{"compound": "reactant complex of the gas-phase reaction Ir(Me-amd)(CO) + SiH₂Cl₂ → IrH(Me-amd)(SiHCl₂)(CO) (oxidative addition)", "system": "singlet; Me-amd: N,N'-dimethylacetamidinate", "method": "ωB97M-V//ωB97X-D3(BJ)", "remark": "not checked against measurements", "enthalpy change from the free reactants at 298 K [kJ/mol]": -29.6}
{"compound": "reaction HCl* → Cl* + H* on Si-terminated IrSi(011) (axes b < a < c) precovered with 8.9 Cl per nm²", "system": "supercell area of 1.57 nm²", "method": "harmonic transition-state theory on r²SCAN+rVV10//rev-vdW-DF2", "remark": "the same calculation in rev-vdW-DF2 missed its lab check on clean surfaces' barriers; any barrier to entering the layer is left out", "log₁₀ of the reaction probability per gas-surface collision at 300 °C, without blocking by the layer": -1.1}
{"compound": "2H-WSe2", "space_group": "P63/mmc", "system": "Re on W's site, 2H polytype, at the measured lattice, charge -1, atom: W with 6 Se at 2.51 to 2.56 Å, 3.6 Å from the defect", "method": "r2SCAN meta-GGA", "ground-state partial charge on tungsten from Bader analysis [e]": 1.07, "change in W Bader charge relative to the perfect crystal [e]": -0.01}
{"compound": "the aqueous cleavage of the Si-O bond of SiF3-OSn(OH)3 (a cluster model of a silicate of Sn) by water", "system": "3 further explicit waters, in pure water, associative path", "method": "B3LYP-D4/C-PCM", "remark": "this method missed its lab check; the metal has fewer neighbors than in many solids, so may react far more easily than its film; the metal may hold too few waters; forms with a further bridge, which can be much lower, were left out", "increase in Gibbs energy at 25 °C across the pair of points setting the barrier in ωB97M-V [kJ/mol]": 38.5}
{"compound": "rhombohedral aluminum fluoride", "system": "substitutional gold on the aluminum site (Au_Al)", "method": "DD-RSH-CAM", "remark": "this charge state isn't settled", "nearest-neighbour distance d_NN of Au (neighbour: Al), charge -4 [Å]": 2.29, "displacement of Au from the lattice site in charge state -4 [Å]": 1.43}
{"compound": "monoclinic HfO2", "space_group": "P21/c", "system": "interstitial Fe, net spin 2 μB at charge 0 and 1 μB at charge -1", "method": "HISS", "remark": "the host also self-traps holes; such values missed their lab check", "E_em for hole capture at q = -1 (vertical, if radiative) [eV]": 5.16}
{"compound": "diamond cubic Si", "space_group": "Fd-3m", "system": "Ni on Si's site", "method": "HSE06 hybrid DFT", "remark": "this method missed its lab check", "max. stable charge state q [e]": 1}
{"compound": "clean (110) face of GaAs", "system": "reaction Mg(C5H5)2(g) → MgC5H5* + C5H5* (dissociative adsorption; MgC5H5 goes to the Ga atom and C5H5 to the As atom) at two top atoms that face each other across a trough (bare Ga and bare As), 1.35 nm² supercell", "method": "r²SCAN+rVV10", "remark": "this method missed its lab check on barriers; a lower path may exist", "barrier height with respect to an intermediate [eV]": 2.39, "E_TS relative to separated reactants [eV]": 1.40, "ΔE‡_rev [eV]": 0.44, "ΔE‡_overall, largest rise from any state to a subsequent one [eV]": 2.39}
{"compound": "near-interface V_Ga at Al₂SiO₅/GaN(0001)", "system": "3.5 Å into GaN from interface 1, Ga-face (0001) GaN against Al₂SiO₅, site bonded to 4 N, E_F at the GaN VBM, μ_Ga from α-Ga", "method": "HISS", "remark": "one site in one model; a hybrid's energy for a metal is a doubtful reference; not checked against measurements", "defect formation energy in charge state 0 [eV]": 7.93, "defect formation energy in charge state -1 [eV]": 9.96, "defect formation energy in charge state -2 [eV]": 12.29, "defect formation energy in charge state -3 [eV]": 15.19}
{"compound": "unsupported 8-cation-layer (011) slab cleaved from ferroelectric o-Hf₀.₅Zr₀.₅O₂ (Pca21)", "system": "P ∥ c, alternating Hf/Zr planes, 3 H₂O(ads) per face and 1 H⁺ moved (P+ face → P− face) per 37 Å²", "method": "one-shot HSE06 on r²SCAN+rVV10 orbitals and geometries", "remark": "not checked against measurements; some molecules are loosely bound and turn easily; sensitive to the arrangement of H; the k-mesh can miss a band edge", "ionisation energy I of the surface with negative bound charge [eV]": 7.44, "χ (P⁺ surface) [eV]": 0.91, "EA (negative polar face) [eV]": 1.56}
{"compound": "AlH3(N(CH3)3) adsorbed on Al-terminated D023-ZrAl3(110)", "method": "RPBE//rev-vdW-DF2", "remark": "the same calculation in rev-vdW-DF2 missed its lab check on binding energies; some starts fell apart, so it may be short-lived", "ΔG_ads (harmonic approximation, 200 °C, 10 Pa) [eV]": 0.42, "ΔG_ads (harmonic approximation, 300 °C, 10 Pa) [eV]": 0.69, "ΔG_ads (harmonic approximation, 400 °C, 10 Pa) [eV]": 0.96}
{"compound": "baddeleyite (zirconia)", "system": "substitutional ruthenium on the zirconium site (Ru_Zr), charge +2, spin 1, about C1 symmetry, nucleus: O with 1 Ru at 1.90 Å and 2 Zr at 2.21 to 2.22 Å, 1.9 Å from the atom with the most spin", "method": "HSE06 hybrid DFT", "remark": "the ground state is unsure", "PAW-sphere p spin population of the atom [electrons]": 0.171}
{"compound": "sublimation Sn3(Me)6S3(s) → Sn3(Me)6S3(g)", "system": "crystalline molecular solid of P43212 symmetry, 4 formula units per primitive unit cell", "method": "r²SCAN-D4//rev-vdW-DF2", "remark": "the same calculation in rev-vdW-DF2 missed its lab check on differences between like compounds", "enthalpy of sublimation at 298 K [kJ/mol]": 103.2}
{"compound": "single Sn atom adsorbed on Mg(0001)", "method": "RPBE", "remark": "the same calculation in r2SCAN+rVV10 missed its lab check on metal adatoms", "atomic adsorption energy with respect to the isolated atom (negative means binding) [eV]": -2.524}
{"compound": "amorphous In-Ga oxide (In:Ga = 1:2)", "system": "O atom (of a hydroxyl; neighbours Ga at 1.85 Å (which has 4 O), In at 2.20 Å (6 O); H at 1.003 Å; 1.0 Å from the defect) at interstitial H (charge +1; as a hydroxyl; nearest metals Ga at 2.4 Å, Ga at 2.5 Å, In at 2.6 Å, Ga at 2.9 Å and In at 3.3 Å), 1 eV broadening, energy scale calibrated to ZnO's measured peak", "method": "r²SCAN with half a core hole", "remark": "not checked against measurements; a learned potential made the glass; includes a lasting rearrangement of the glass", "σ_peak (O K-edge absorption, 1st of 4 peaks) [Mb]": 0.79, "oxygen K-edge photoabsorption cross section at peak 2 of 4 [Mb]": 0.94, "O K-edge XANES intensity at the top of peak 3 of 4 (as a cross section) [Mb]": 1.20, "peak absorption cross section σ_peak at the oxygen K edge (4th peak out of 4) [Mb]": 1.20}
{"compound": "the reactant complex of the gas-phase ligand exchange Mo((CH3)3CN)2Cl2 + Al(CH3)3 → Mo((CH3)3CN)2(CH3)Cl + Al(CH3)2Cl", "system": "singlet", "method": "ωB97M-V//ωB97X-D3(BJ)", "remark": "not checked against measurements", "enthalpy change from the free reactants at 298 K [kJ/mol]": -83.7}
{"compound": "a 4-atom Zn cluster on hydroxylated α-Al2O3(0001), with 15.3 bridging OH per nm²", "system": "unreacted with the surface", "method": "r²SCAN+rVV10", "remark": "this method missed its lab check; the flat form isn't level", "total energy difference, heaped or upright configuration minus flat-lying configuration [eV]": -0.60}
{"compound": "CHCHNH2 adsorbed on Al-terminated Ni2Al3(10-11)", "method": "rev-vdW-DF2", "total net Bader charge summed over the adsorbate atoms [e]": -2.20, "work function change upon adsorption at one adsorbate per 1.21 nm² [eV]": -0.44, "highest harmonic wavenumber of the adsorbate [1/cm]": 3354}
{"compound": "NbSi2", "space_group": "P6222", "system": "In migration by the vacancy mechanism, on Si's site, paired with a vacancy of Si, rich limits set by the pure elements or spontaneous vacancies, ignoring other compounds", "method": "RPBE on r²SCAN geometries", "remark": "the same calculation in r2SCAN missed its lab check; diffusion in real samples may be far faster", "diffusion activation energy at the equilibrium vacancy concentration under Nb-rich conditions [eV]": 2.13, "diffusion activation energy at the equilibrium vacancy concentration under Si-rich conditions [eV]": 2.92}
{"compound": "reaction Cu(hfac)(cod)(g) + 8 O3(g) + 5/2 H2(g) → Cu(s) + cod(g) + 5 CO2(g) + 8 O2(g) + 6 HF(g)", "system": "cod: 1,5-cyclooctadiene, hfac: hexafluoroacetylacetonate", "method": "ωB97M-V with measured sublimation enthalpies", "remark": "this method missed its lab check", "heat of reaction at 298 K (ΔH) [eV]": -35.06}
{"compound": "zincblende Ge₀.₅Si₀.₅", "space_group": "#216", "system": "substitutional chromium on the germanium site (Cr_Ge)", "method": "HSE06 hybrid DFT", "remark": "unreliable, as a larger cell changes the relaxation energy greatly; this method missed its lab check on levels", "Franck–Condon shift for hole capture at charge -1 [eV]": 0.20}
{"compound": "rhenium diffusion along the (10-11)[1-210] symmetric tilt grain boundary in hexagonal close-packed ruthenium", "method": "DFT (PBEsol)", "remark": "the same calculation in r2SCAN missed its lab check", "diffusion barrier of the Re_RuV_Ru pair along [1-210] [eV]": 2.07, "diffusion barrier of the Re_RuV_Ru pair along [10-1-2] [eV]": 2.63}
{"compound": "H substituting for one Mo atom at a depth of 2.4 Å in Si-terminated hexagonal MoSi₂(10-11)", "system": "including vacancy formation, with H sitting at the side of the vacancy", "method": "RPBE on rescaled rev-vdW-DF2 geometries", "remark": "the same calculation in rev-vdW-DF2 missed its lab check on pure metals", "ΔE_sub for H replacing Mo, gas-phase ½ H₂ and solid Mo references [eV]": 3.07, "impurity segregation energy, E(this site) − E(same site type 4.6 Å deep) [eV]": -0.48}
{"compound": "self-trapped holes (a peroxide at charge +2) in amorphous InGaZnO4 of low density (5.53 g/cm³)", "system": "on atoms within a few Å of an O site at the top of the valence band, originally bonded to Ga at 1.95 Å, Zn at 1.97 Å, Zn at 2.04 Å, Zn at 2.08 Å, Fermi level at the conduction band minimum, against the perfect film", "method": "DD-PBE0", "remark": "a learned potential made the glass; not checked against measurements, and a related check on crystals missed; a single hole may be bound too weakly; one site in one model; includes a lasting rearrangement of the glass; a lower form of another sort isn't counted", "formation energy in charge state +1 [eV]": 2.64}
{"compound": "amorphous SiO2 of ordinary density, built by bond switching", "system": "one Xe atom, at one cell's bottleneck, in a ring of 8 Si and 8 O atoms, centred 2.06 Å from the nearest atom of the undisturbed glass, closest contact Xe to O 2.81 Å", "method": "r²SCAN+rVV10", "remark": "not checked against measurements; the glass is a bond-switching model", "overall permeation barrier along the optimal minimum-energy path (MEP) through the glass, referenced to the isolated gas species [eV]": 2.48, "percolation barrier for diffusion through the glass, measured from the deepest site [eV]": 2.72, "ZPE correction to the activation energy of permeation [eV]": 0.02}
{"compound": "SiO₂/GaN system (polar GaN orientations)", "system": "N vacancy with added O (charge 0; spin moment 1 μB; 1.4 Å into the GaN from the interface at the Ga face (0001) of GaN; nearest its centre are O at 0.0 Å, Ga at 2.0 Å and Ga at 2.0 Å) in a stack", "method": "PBEsol on HSE06 geometries", "remark": "atoms' shifts narrowly missed their lab check; one small model of the interface", "initial-state ΔBE(N 1s) due to the defect (single atom, 3rd highest ΔBE of 3 site types 3.2 Å from defect center) [eV]": 0.04, "initial-state N 1s core-level shift (CLS) in binding energy due to the defect for a single atom at 3.2 Å from its centre (2nd highest in value of 3 inequivalent sites there) [eV]": 0.11, "initial-state N 1s binding-energy shift caused by the defect (mean over 2 atoms 3.2 Å from the defect's centre, the highest in value of 3 sorts there) [eV]": 0.21, "O 1s ΔBE due to the defect (initial state, single atom, r = 3.2 Å from the defect centre) [eV]": 0.18, "initial-state ΔBE(N 1s) due to the defect (single atom, lower ΔBE of 2 site types 3.3 Å from defect center) [eV]": -0.26, "initial-state N 1s BE shift due to the defect for the atom with the higher of 2 distinct values 3.3 Å from its center [eV]": 0.20}
{"compound": "GeSe with an amorphous structure", "system": "reaction Ge-Se + CH3OH → Ge-OCH3 + H-Se of one molecule with one Ge-Se bond, local geometry of one site selected for a low transition state: Ge–Se 2.36 Å, Ge–Se–Ge 97°, 4 Se nearest neighbours at the attacked Ge, 2 Ge at the leaving Se", "method": "r²SCAN+rVV10", "remark": "this method missed its lab check on reaction energies; a learned potential made the glass", "energy of reaction from the separated gas molecule and glass, negative when energetically favored [eV]": 0.41}
{"compound": "amorphous ternary oxide containing indium and gallium in a mole ratio of 1 to 1", "system": "In atom (bonded to 6 O; 3.55 Å from the defect) at interstitial H (charge +1; as a hydroxyl; nearest metals In at 2.7 Å, In at 2.7 Å, In at 2.8 Å, Ga at 3.0 Å and Ga at 3.4 Å)", "method": "r2SCAN meta-GGA", "remark": "such values missed their lab check, which had only other elements; a learned potential made the glass", "¹¹⁵In nuclear quadrupole coupling constant (C_Q) [MHz]": -395, "asymmetry η_Q of the quadrupole coupling tensor": 0.08}
{"compound": "amorphous ternary oxide containing indium and zinc in a mole ratio of 1 to 1", "system": "Zn atom (neighbours O at 1.95, 1.98, 2.00 and 2.07 Å; nearest metal Zn at 2.68 Å; 2.52 Å from the defect) at interstitial H (charge +1; as a hydroxyl; nearest metals Zn at 2.5 Å, Zn at 2.6 Å, Zn at 2.6 Å, In at 2.6 Å and In at 2.8 Å)", "method": "HSE06 on r²SCAN geometries", "remark": "such values missed their lab check; a learned potential made the glass", "⁶⁷Zn quadrupolar coupling constant C_Q [MHz]": 25.7, "asymmetry η_Q of the quadrupole coupling tensor": 0.84}
{"compound": "amorphous 1:3:6 indium-gallium-zinc oxide", "system": "Ga atom (bonded to 4 O; 2.46 Å from the defect) at interstitial H (charge +1; as a hydroxyl; nearest metals Zn at 2.3 Å, Ga at 2.5 Å, Ga at 2.6 Å, Zn at 2.7 Å and Ga at 3.1 Å)", "method": "r2SCAN meta-GGA", "remark": "such values missed their lab check; a learned potential made the glass", "C_Q(⁷¹Ga) [MHz]": -26.9, "asymmetry η_Q of the quadrupole coupling tensor": 0.81}
{"compound": "amorphous SiO₂ network averaging 1/6 OH group per Si atom (model stoichiometry Si₃₆O₇₅H₆)", "system": "reaction Si-OH + HBr → Si-Br + H2O of one molecule with one Si-OH bond, at one 1.61 Å bond picked as typical, with the attacked Si bonded to 4 O, and the leaving O to 1 H and 1 Si at an angle of 121° to the bond, in the product", "method": "r²SCAN+rVV10", "remark": "the glass is a bond-switching model", "QTAIM charge of the attacked Si center [e]": 3.13, "Bader charge of the bromine from the molecule [e]": -0.66}
{"compound": "gas-phase reaction IrCl(CO)₃ + HI → IrI(CO)₃ + HCl", "method": "transition-state theory with Eckart tunneling on ωB97M-V//ωB97X-D3(BJ)", "remark": "this method missed its lab check on rates", "base-10 logarithm of the limiting high-pressure rate constant k_∞ in cm³ molecule⁻¹ s⁻¹ at 100 °C": -17.5, "base-10 logarithm of the limiting high-pressure rate constant k_∞ in cm³ molecule⁻¹ s⁻¹ at 200 °C": -16.7, "base-10 logarithm of the limiting high-pressure rate constant k_∞ in cm³ molecule⁻¹ s⁻¹ at 300 °C": -16.1, "base-10 logarithm of the limiting high-pressure rate constant k_∞ in cm³ molecule⁻¹ s⁻¹ at 400 °C": -15.7}